Task: estimate the r²SCAN-D4/SMD//B3LYP-D4 result for water-induced Ti–O bond scission in aqueous Ti(OH)2F-OTi(OH)3 (a molecular model of TiO2) (3 further explicit waters, in pure water, hydrolysis) (remark: this method missed its lab check; the metal has fewer neighbors than in many solids, so may react far more easily than its film; the metal may hold too few waters; ωB97M-V's barriers on metals are below measured ones; forms with a further bridge, which can be much lower, were left out).
Answer: effective activation Gibbs energy at 25 °C (maximum rise above the lowest preceding minimum, reactants included) 42.4 kJ/mol and log10 k (Eyring, per bond, k in s⁻¹, 25 °C, pure water) 5.4

Q: What does ωB97M-V/SMD//B3LYP-D4 give for the aqueous cleavage of the Sb-O bond of Sb(OH)2-OSb(OH)2 (a cluster model of the native oxide of a III-V compound of Sb) by HF (3 further explicit waters, etchant at 1 mol/L, a second alternative to the lowest path found, associative path) (remark: this method missed its lab check; rough, as a constrained structure stands in for a saddle)?
A: The effective activation Gibbs energy at 25 °C (maximum rise above the lowest preceding minimum, reactants included) is 52.1 kJ/mol.

Task: estimate the r²SCAN-D4/SMD//B3LYP-D4 result for aqueous Si–N cleavage of the Si(NHSiH3)(NH2)2-NH2 cluster model of SiN_x with water as the reactant and H3PO4 as the promoter (3 further explicit waters, etchant at 1 mol/L, associative path) (remark: this method missed its lab check; ωB97M-V's Si-N barriers are far below those from measured etch rates).
Answer: effective activation Gibbs energy at 25 °C (maximum rise above the lowest preceding minimum, reactants included) 28.8 kJ/mol and common logarithm of the transition-state theory (TST) rate per bond per second in 1 molar etchant at 25 °C 7.8

Q: What does LC-ωPBE-D3(BJ)/SMD//B3LYP-D4 give for Si–N bond cleavage by aqueous H2PO4⁻ in the silicon nitride cluster model Si(OH)3-N(SiH3)2 (3 further explicit waters, etchant at 1 mol/L, an alternative to the lowest path found, associative path) (remark: this method missed its lab check; ωB97M-V's Si-N barriers are far below those from measured etch rates)?
A: The effective activation Gibbs energy at 25 °C (maximum rise above the lowest preceding minimum, reactants included) is 63.1 kJ/mol.

Task: estimate the LC-ωPBE-D3(BJ)/SMD//B3LYP-D4 result for Ge–O bond breaking by H2SO4(aq) in the oxide of SiGe modeled as a Ge(OH)3-OSiH3 cluster (3 further explicit waters, etchant at 1 mol/L, its parts already together, an alternative to the lowest path found, associative path) (remark: this method missed its lab check; rough, as a constrained structure stands in for a saddle).
Answer: effective activation Gibbs energy at 25 °C (maximum rise above the lowest preceding minimum, reactants included) 45.3 kJ/mol

Q: What does ωB97M-V/SMD//B3LYP-D4 give for the aqueous cleavage of the Si-Si bond of SiH(OH)-SiH2 in the ring SiH(OH)(SiH2)4 (a cluster model of amorphous silicon) by F⁻ (3 further explicit waters, etchant at 1 mol/L, associative path) (remark: this method missed its lab check)?
A: The effective activation Gibbs energy at 25 °C (maximum rise above the lowest preceding minimum, reactants included) is 36.4 kJ/mol, the common logarithm of the transition-state theory (TST) rate per bond per second in 1 molar etchant at 25 °C is 6.4 and the log10 of the dilute-limit bimolecular TST rate constant per bond in M⁻¹ s⁻¹ at 25 °C is 6.4.

Q: What does LC-ωPBE-D3(BJ)/SMD//B3LYP-D4 give for HCl-mediated Ge–O bond cleavage of GeH3-OH in water (3 further explicit waters, etchant at 1 mol/L, its parts already together, an alternative to the lowest path found, direct path with no adduct) (remark: this method missed its lab check)?
A: The effective activation Gibbs energy at 25 °C (maximum rise above the lowest preceding minimum, reactants included) is 44.0 kJ/mol.

Q: What does DLPNO-CCSD(T)/CBS//B3LYP-D4 plus ωB97M-V/SMD solvation give for hydrolytic Si–N scission by the acid H3O⁺(aq) in a Si(NH2)2(OH)-NH2 cluster representing silicon nitride (3 further explicit waters, etchant at 1 mol/L, an alternative to the lowest path found, associative path) (remark: this method missed its lab check; a structure keeps a stray imaginary mode; ωB97M-V's Si-N barriers are far below those from measured etch rates)?
A: The effective activation Gibbs energy at 25 °C (maximum rise above the lowest preceding minimum, reactants included) is 37.4 kJ/mol.

Q: What does r²SCAN-D4/SMD//B3LYP-D4 give for the aqueous cleavage of the Ga-Sb bond of GaCl2(H2O)-SbH2 (a cluster model of GaSb) by H3PO4 (3 further explicit waters, etchant at 1 mol/L, direct path with no adduct) (remark: this method missed its lab check; a lower path may exist; the metal has fewer neighbors than in many solids, so may react far more easily than its film; the metal may hold too few waters; ωB97M-V's barriers on metals are below measured ones)?
A: The free energy of activation ΔG_act (25 °C, max. rise from reactants or any prior minimum, even off-path) is 116.4 kJ/mol and the common logarithm of the transition-state theory (TST) rate per bond per second in 1 molar etchant at 25 °C is -7.6.

Task: estimate the ωB97M-V/SMD//B3LYP-D4 result for the aqueous oxidation of the Si-Si bond of Si(OH)-Si at a corner of a ten-atom cage cut from silicon and capped with H, as on a (111) face (a cluster model of silicon) by HO2⁻ (3 further explicit waters, etchant at 1 mol/L, multistep oxidation) (remark: this method missed its lab check).
Answer: effective activation Gibbs energy at 25 °C (maximum rise above the lowest preceding minimum, reactants included) 36.1 kJ/mol, common logarithm of the transition-state theory (TST) rate per bond per second in 1 molar etchant at 25 °C 6.5 and log10 of the dilute-limit bimolecular TST rate constant per bond in M⁻¹ s⁻¹ at 25 °C 8.2

Q: What does ωB97M-V/C-PCM//B3LYP-D4 give for the aqueous cleavage of the Hf-O bond of HfF3-OSi(OH)3 (a cluster model of a silicate of Hf) by HF2⁻ (3 further explicit waters, etchant at 1 mol/L, a path on which the metal first binds the new group) (remark: this method missed its lab check; the metal has fewer neighbors than in many solids, so may react far more easily than its film; the metal may hold too few waters; ωB97M-V's barriers on metals are below measured ones; forms with a further bridge, which can be much lower, were left out)?
A: The effective activation Gibbs energy at 25 °C (maximum rise above the lowest preceding minimum, reactants included) is 47.3 kJ/mol and the common logarithm of the transition-state theory (TST) rate per bond per second in 1 molar etchant at 25 °C is 4.5.

Q: What does r²SCAN-D4/SMD//B3LYP-D4 give for the aqueous cleavage of the Ga-P bond of Ga(OH)2(H2O)-PH2 (a cluster model of GaP) by HF (6 further explicit waters, etchant at 1 mol/L, a path on which the metal first binds the new group) (remark: this method missed its lab check; the metal has fewer neighbors than in many solids, so may react far more easily than its film; the metal may hold too few waters; ωB97M-V's barriers on metals are below measured ones)?
A: The effective activation Gibbs energy at 25 °C (maximum rise above the lowest preceding minimum, reactants included) is 57.9 kJ/mol and the common logarithm of the transition-state theory (TST) rate per bond per second in 1 molar etchant at 25 °C is 2.7.

Q: What does ωB97M-V/C-PCM//B3LYP-D4 give for the reaction in which HF2⁻ cleaves the Nb–N bond of NbO(OH)2-NHNbO(OH)2, a model fragment of an oxidised niobium nitride surface, in an aqueous medium (3 further explicit waters, etchant at 1 mol/L, a path on which the metal first binds the new group) (remark: this method missed its lab check; the metal has fewer neighbors than in many solids, so may react far more easily than its film; the metal may hold too few waters; ωB97M-V's barriers on metals are below measured ones; forms with a further bridge, which can be much lower, were left out)?
A: The effective activation Gibbs energy at 25 °C (maximum rise above the lowest preceding minimum, reactants included) is 49.9 kJ/mol and the common logarithm of the transition-state theory (TST) rate per bond per second in 1 molar etchant at 25 °C is 4.0.

Task: estimate the r²SCAN-D4/SMD//B3LYP-D4 result for the cleavage of the Si–O bond by aqueous HF2⁻ in the Si(OH)3-OSi(OH)3 cluster model of SiO2 (4 further explicit waters, etchant at 1 mol/L, associative path) (remark: this method missed its lab check).
Answer: effective activation Gibbs energy at 25 °C (maximum rise above the lowest preceding minimum, reactants included) 43.9 kJ/mol and common logarithm of the transition-state theory (TST) rate per bond per second in 1 molar etchant at 25 °C 5.1

Q: What does r²SCAN-D4/SMD//B3LYP-D4 give for Si–N bond cleavage by aqueous OH⁻ in the silicon nitride cluster model Si(NHSiH3)2(OH)-NHSiH3 (3 further explicit waters, etchant at 1 mol/L, associative path) (remark: this method missed its lab check; ωB97M-V's Si-N barriers are far below those from measured etch rates)?
A: The effective activation Gibbs energy at 25 °C (maximum rise above the lowest preceding minimum, reactants included) is 56.0 kJ/mol and the common logarithm of the transition-state theory (TST) rate per bond per second in 1 molar etchant at 25 °C is 3.0.

Task: estimate the r²SCAN-D4/SMD//B3LYP-D4 result for aqueous-phase scission of the silicon–oxygen bond in Si(OSiH3)2F-OSiH3 (a molecular model for SiO2) by the F⁻ ion (3 further explicit waters, etchant at 1 mol/L, associative path) (remark: this method missed its lab check).
Answer: effective activation Gibbs energy at 25 °C (maximum rise above the lowest preceding minimum, reactants included) 59.1 kJ/mol and common logarithm of the transition-state theory (TST) rate per bond per second in 1 molar etchant at 25 °C 2.4

Task: estimate the LC-ωPBE-D3(BJ)/SMD//B3LYP-D4 result for the nucleophilic cleavage by F⁻ of the Si–N bond in the Si(NH2)2F-NH2 cluster model of Si3N4 in aqueous media (3 further explicit waters, etchant at 1 mol/L, associative path) (remark: this method missed its lab check; ωB97M-V's Si-N barriers are far below those from measured etch rates).
Answer: effective activation Gibbs energy at 25 °C (maximum rise above the lowest preceding minimum, reactants included) 87.0 kJ/mol and common logarithm of the transition-state theory (TST) rate per bond per second in 1 molar etchant at 25 °C -2.4

Task: estimate the LC-ωPBE-D3(BJ)/SMD//B3LYP-D4 result for the aqueous scission of the titanium–oxygen bond in TiF3-OTi(OH)3 (a molecular model for TiO2) by HF in the presence of H3O⁺ (3 further explicit waters, etchant at 1 mol/L, its parts already together, a path on which the metal first binds the new group) (remark: this method missed its lab check; the metal has fewer neighbors than in many solids, so may react far more easily than its film; the metal may hold too few waters; ωB97M-V's barriers on metals are below measured ones; forms with a further bridge, which can be much lower, were left out).
Answer: effective activation Gibbs energy at 25 °C (maximum rise above the lowest preceding minimum, reactants included) 34.0 kJ/mol and log10 of the per-bond transition state theory rate in s⁻¹ at 25 °C with 1 M preformed etchant complex 6.8

Task: estimate the r²SCAN-D4/SMD//B3LYP-D4 result for the aqueous cleavage of the Sn-O bond of Sn(OH)3-OGa(OH)2(H2O) (a cluster model of an oxide of In, Ga, Zn or Sn, such as IGZO or ITO) by H3PO4 (3 further explicit waters, etchant at 1 mol/L, a path on which the metal first binds the new group) (remark: this method missed its lab check; rough, as its top isn't a saddle; the metal has fewer neighbors than in many solids, so may react far more easily than its film; the metal may hold too few waters; ωB97M-V's barriers on metals are below measured ones; forms with a further bridge, which can be much lower, were left out).
Answer: effective activation Gibbs energy at 25 °C (maximum rise above the lowest preceding minimum, reactants included) 56.9 kJ/mol and common logarithm of the transition-state theory (TST) rate per bond per second in 1 molar etchant at 25 °C 2.8

Task: estimate the PBE0-D3(BJ)/SMD//B3LYP-D4 result for the aqueous oxidation of the Ge-Si bond of GeH2(SiH3)-SiH3 (a cluster model of SiGe) by peracetic acid with HF (3 further explicit waters, etchant at 1 mol/L, its parts already together, one-step oxidation) (remark: this method missed its lab check; ωB97M-V's barriers for Ge and SiGe are far above those from measured etch rates).
Answer: effective activation Gibbs energy at 25 °C (maximum rise above the lowest preceding minimum, reactants included) 97.4 kJ/mol and log10 of the per-bond transition state theory rate in s⁻¹ at 25 °C with 1 M preformed etchant complex -4.3

Task: estimate the DLPNO-CCSD(T)/CBS//B3LYP-D4 plus ωB97M-V/SMD solvation result for the aqueous oxidation of the Si-Si bond of SiH2(OH)-SiH2PH2 (a cluster model of phosphorus-doped silicon) by H2O2 (3 further explicit waters, etchant at 1 mol/L, an alternative to the lowest path found, multistep oxidation) (remark: this method missed its lab check).
Answer: effective activation Gibbs energy at 25 °C (maximum rise above the lowest preceding minimum, reactants included) 106.4 kJ/mol

Task: estimate the LC-ωPBE-D3(BJ)/SMD//B3LYP-D4 result for the cleavage of the Ge–Si bond by aqueous NH2O⁻ in the Ge(SiH3)(OH)2-SiH3 cluster model of SiGe (3 further explicit waters, etchant at 1 mol/L, associative path) (remark: this method missed its lab check; ωB97M-V's barriers for Ge and SiGe are far above those from measured etch rates).
Answer: effective activation Gibbs energy at 25 °C (maximum rise above the lowest preceding minimum, reactants included) 93.2 kJ/mol and common logarithm of the transition-state theory (TST) rate per bond per second in 1 molar etchant at 25 °C -3.5

Task: estimate the DLPNO-CCSD(T)/CBS//B3LYP-D4 plus ωB97M-V/SMD solvation result for the aqueous cleavage of the Si-O bond of SiF2-O in the ring SiF2O(SiH2O) (a cluster model of strained SiO2) by HF2⁻ (3 further explicit waters, etchant at 1 mol/L, associative path) (remark: this method missed its lab check).
Answer: effective activation Gibbs energy at 25 °C (maximum rise above the lowest preceding minimum, reactants included) 44.1 kJ/mol and common logarithm of the transition-state theory (TST) rate per bond per second in 1 molar etchant at 25 °C 5.1

Q: What does ωB97M-V/SMD//B3LYP-D4 give for the aqueous Si(SiH3)F2-SiH3 + H2O reaction assisted by NH3 (Si–Si cleavage in a cluster model of silicon) (3 further explicit waters, etchant at 1 mol/L, an alternative to the lowest path found, associative path) (remark: this method missed its lab check)?
A: The effective activation Gibbs energy at 25 °C (maximum rise above the lowest preceding minimum, reactants included) is 48.5 kJ/mol.